DFT results

r2SCAN+rVV10//rev-vdW-DF2 predicts that Ir(C2H4)Cp adsorbed on Ir(100) (remark: the same calculation in rev-vdW-DF2 missed its lab check; an adsorbate's ring lies on the surface, and has nearly left its metal) has an E$_f$ [reference phases: Ir(s), CH$_4$(g), H$_2$(g)] of 5.33 eV.
r2SCAN+rVV10//rev-vdW-DF2 gives cyclo[CH$_2$CH$_2$CH$_2$CH$_2$CH] ring on Al-terminated D0₂₃-structured ZrAl$_3$(110) (remark: the same calculation in rev-vdW-DF2 missed its lab check) a formation energy ΔE$_f$ with respect to gaseous CH$_4$ and H$_2$ of 4.07 eV.
HISS gives interstitial O near the interface of orthorhombic HfO2(100) on amorphous SiO2 (4.8 Å into the amorphous SiO2 from interface 1, bonded to 2 Si at charge 0, bonded to 2 Si at charge -2, Fermi level at the VBM of orthorhombic HfO2, against O2 molecules) (remark: one site in one model; the defect moves or rebonds away from this site; its depth differs with its charge; not checked against measurements) a formation energy of the -1 charge state of 5.74 eV and a formation energy of the -2 charge state of 8.96 eV.
HSE06 hybrid DFT predicts that O_i near the interfaces of HfO$_2$ with a SiO$_2$ interlayer on Si(001) (0.8 Å into the Si from interface 1, the upper (001) face of Si against SiO2, bonded to 2 Si at charge 0, bonded to 2 Si at charge -2, Fermi level at the VBM of Si, against O2 molecules) (remark: one site in one model; the defect moves or rebonds away from this site; not converged with the cell's size; not checked against measurements) has a formation energy of the 0 charge state of -3.76 eV.
r2SCAN meta-GGA predicts that vacant O site near the boundary between HfO$_2$ and GaAs(110) (0.8 Å into the amorphous HfO2 from interface 1, the upper (110) face of GaAs against HfO2, at a site bonded to 1 Ga + 2 Hf, Fermi level at the VBM of GaAs, against O2 molecules) (remark: one site in one model; not checked against measurements) has a formation energy of the +1 charge state of 5.71 eV and a formation energy of the 0 charge state of 5.23 eV.
RPBE//rev-vdW-DF2 gives adsorbed SiH$_3$ on CoSi(100) (mixed Co/Si termination, CH$_2$CHCH$_2$ precoverage 3.4 nm⁻²) (surface cell area 1.17 nm²) (remark: the same calculation in rev-vdW-DF2 missed its lab check on clean surfaces; the layer rearranges into a higher form than its reference, and a lower one may exist) a formation energy ΔE$_f$ with respect to gaseous SiH$_4$ and H$_2$ of 0.15 eV and a weakening of adsorption relative to the clean surface (positive if weaker) of 0.80 eV.
RPBE//rev-vdW-DF2 predicts that AlH(CH$_3$) on Al/Co-terminated CoAl(110) at an initial Al adatom coverage of 14.3 × 10¹⁴ cm⁻² (surface cell area 0.91 nm²) (remark: the same calculation in rev-vdW-DF2 missed its lab check on clean surfaces) has a formation energy with respect to solid Al and gas-phase CH$_4$ of 0.23 eV and a weakening of adsorption relative to the clean surface (positive if weaker) of 1.35 eV.
r2SCAN+rVV10//rev-vdW-DF2 gives SiH2I adsorbed on Si-terminated PtSi(011) (axes b < a < c) precovered with 3.8 CH3 per nm² (1.58 nm² cell) (remark: the same calculation in rev-vdW-DF2 missed its lab check on clean surfaces) a formation energy w.r.t. SiH$_4$(g) + HI(g) + H$_2$(g) of -1.96 eV and a weakening of adsorption relative to the clean surface (positive if weaker) of 0.03 eV.
optB88-vdW//rev-vdW-DF2 predicts that H* on chd-precovered Ru(10$\bar{1}$5) (1.8 chd nm⁻²) (1.69 nm² cell, chd: 1,3-cyclohexadiene) (remark: the same calculation in rev-vdW-DF2 missed its lab check on clean surfaces) has a formation energy E$_f$ with respect to gaseous H$_2$ of -0.58 eV.
r2SCAN+rVV10//rev-vdW-DF2 predicts that CH$_3$CHI on the (110) surface of molybdenum precovered with 10.7 CO species per nm² (surface cell area 1.12 nm²) (remark: the same calculation in rev-vdW-DF2 missed its lab check on clean surfaces; the layer rearranges into a higher form than its reference, and a lower one may exist; an adsorbed state may be short-lived) has a formation energy w.r.t. CH$_4$(g) + HI(g) + H$_2$(g) of 2.20 eV.
HSE06 hybrid DFT predicts that an O vacancy near the interface of SiO$_2$ on the polar faces of Al$_{0.25}$Ga$_{0.75}$N (5.8 Å from the N-face Al$_{0.25}$Ga$_{0.75}$N (000$\bar{1}$) interface (interface 2) into the amorphous SiO$_2$, bonded to 2 Si, E$_F$ at the Al$_{0.25}$Ga$_{0.75}$N VBM, O$_2$-molecule reservoir) (remark: one site in one model; a nearby site is lower; a lower state of another sort isn't counted; not checked against measurements) has a formation energy of the +1 charge state of 4.07 eV.
RPBE//rev-vdW-DF2 predicts that CH$_2$ on rhodium(111) with a Me-amd precoverage of 2.5 per nm² (1.57 nm² cell, Me-amd: N,N'-dimethylacetamidinate) (remark: the same calculation in rev-vdW-DF2 missed its lab check on clean surfaces) has a formation energy ΔE$_f$ with respect to gaseous CH$_4$ and H$_2$ of 1.47 eV.
rev-vdW-DF2 predicts that CHN(CH)CH2CHN adsorbed on Co/Si-terminated CoSi2(110) (remark: this method missed its lab check) has a formation energy w.r.t. CH$_4$(g) + NH$_3$(g) + H$_2$(g) of 5.08 eV.
HISS predicts that Cl_i in a-In-Zn-O (In:Zn = 2:1) (at a site where it sits at charge -1 as a chloride ion, Cl bonded to Zn at 2.32 Å, Zn at 2.35 Å and In at 2.60 Å, E$_F$ at the CBM, referenced to ½Cl$_2$) (remark: a learned potential made the glass; not checked against measurements; one site in one model; includes a lasting rearrangement of the glass) has an energy required to form the defect in charge state -1 of -0.75 eV.
optB88-vdW//rev-vdW-DF2 predicts that CHCO adsorbed on Al/Ru-terminated RuAl(110) (remark: the same calculation in rev-vdW-DF2 missed its lab check) has a formation energy w.r.t. CH$_4$(g) + H$_2$O(g) + H$_2$(g) of 2.35 eV.
r2SCAN+rVV10//rev-vdW-DF2 predicts that CH3C(CH)NH2 adsorbed on Al/Cu-terminated θ-CuAl2(101) (remark: the same calculation in rev-vdW-DF2 missed its lab check) has a formation energy w.r.t. CH$_4$(g) + NH$_3$(g) + H$_2$(g) of 2.68 eV.
RPBE//rev-vdW-DF2 gives Al(C$_2$H$_5$)Cl/NiAl(100) (Al-terminated) (remark: the same calculation in rev-vdW-DF2 missed its lab check) an energy of formation from Al(s), CH$_4$(g), HCl(g) and H$_2$(g) of -0.54 eV.
RPBE//rev-vdW-DF2 gives atomic H adsorbed on Si-terminated IrSi(011) (axes b < a < c) precovered with 5.1 F per nm² (surface cell area 1.57 nm²) (remark: the same calculation in rev-vdW-DF2 missed its lab check on clean surfaces) a formation energy E$_f$ with respect to gaseous H$_2$ of -0.44 eV and a weakening of adsorption relative to the clean surface (positive if weaker) of -0.21 eV.
optB88-vdW//rev-vdW-DF2 gives CH3CHCHC adsorbed on Si-terminated hexagonal MoSi2(10-11) (remark: the same calculation in rev-vdW-DF2 missed its lab check) a formation energy ΔE$_f$ with respect to gaseous CH$_4$ and H$_2$ of 3.66 eV.
HISS predicts that interstitial H near the interface of GeO2 on Ge(001) (0.1 Å into the Ge from interface 2, bonded to 1 O at charge +1, bonded to 1 O at charge -1, Fermi level at the VBM of Ge, against H2 molecules) (remark: one site in one model; not checked against measurements) has a formation energy of the +1 charge state of -0.22 eV.
HISS predicts that an interstitial C defect in the near-interface region of an Al$_2$O$_3$/4H-SiC(0001) stack (1.0 Å into the amorphous Al2O3 from interface 1, the Si face, (0001), of 4H-SiC against Al2O3, bonded to 1 O + 1 Si at charge +2, bonded to 1 Al + 1 H + 1 O + 1 Si at charge -2, Fermi level at the VBM of 4H-SiC, against graphite) (remark: one site in one model; includes a wider rearrangement of the stack; the defect moves or rebonds away from this site; not converged with the cell's size; not checked against measurements) has a formation energy of the -2 charge state of 9.98 eV.
optB88-vdW//rev-vdW-DF2 gives Si(CH3)2(N(C(CH3)(NCH(CH3)2))(CH(CH3)2)) adsorbed on Co(0001) (remark: the same calculation in rev-vdW-DF2 missed its lab check) a formation energy relative to CH$_4$(g), NH$_3$(g), SiH$_4$(g) and H$_2$(g) of 4.92 eV.
optB88-vdW//rev-vdW-DF2 predicts that Al(CH$_3$CH(CH$_2$)CH$_3$)3Cl/Ni$_2$Al$_3$(10$\bar{1}$1) (Al-terminated) (remark: the same calculation in rev-vdW-DF2 missed its lab check) has an energy of formation from Al(s), CH$_4$(g), HCl(g) and H$_2$(g) of 3.96 eV.
HISS gives interstitial-type O defect near the boundary of non-crystalline HfO$_2$ on non-crystalline InGa$_3$Zn$_2$O$_8$ (0.1 Å into the amorphous HfO2 from interface 2, bonded to 1 In + 2 O at charge +2, bonded to 2 Ga + 1 In + 1 Zn at charge -2, Fermi level at the VBM of amorphous InGa3Zn2O8, against O2 molecules) (remark: one site in one model; the defect moves or rebonds away from this site; its depth differs with its charge; not checked against measurements) a formation energy of the +1 charge state of -1.14 eV.